According to DFT-r2SCAN, N on O's site next to interstitial H in hexagonal La2O3 (space group P-3m1) (charge 0, on the O site with 6 La at 2.73 Å) has a 3-atom average of the La net atomic charge (Bader) at 2.6 Å from the defect center of 2.06 e, a 3-atom average of the O net atomic charge (Bader) at 2.8 Å from the defect center of -1.37 e, a 3-atom average of the La net atomic charge (Bader) at 3.0 Å from the defect center of 2.08 e, a 3-atom average of the O net atomic charge (Bader) at 3.5 Å from the defect center of -1.36 e, a 2-atom average of the O net atomic charge (Bader) at 4.2 Å from the defect center of -1.37 e and a 3-atom average of the O net atomic charge (Bader) at 4.9 Å from the defect center of -1.36 e.

According to DFT-r2SCAN, La on Mo's site at the top of the slip by 1/2[11-1] on (112) in Mo (space group Im-3m) has a QTAIM charge of La in the site adjacent to the fault plane of 0.68 e, a shortest interatomic distance from La at the site adjacent to the fault plane (closest site) of 2.797 angstrom, a lanthanum Bader net charge away from the fault (bulk-like site) of 0.41 e, a shortest interatomic distance to La at a site far from the fault of 2.78 angstrom and a defect relaxation volume away from the fault, in the bulk-like region of 8.6 Å³.

According to DFT-r2SCAN, an La atom dissolved interstitially in amorphous Ta₃₆Si₁₄N₅₀ (atom relaxed after insertion at the largest voids, unweighted mean over sites) (remark: a learned potential made the glass) has a QTAIM charge of La at the equilibrium position of 1.81 e, a Bader volume of La at its equilibrium site of 18.6 Å³, a μ(La) at the equilibrium site of 0.0 μB and a distance from La to its nearest neighbor at rest of 2.41 angstrom.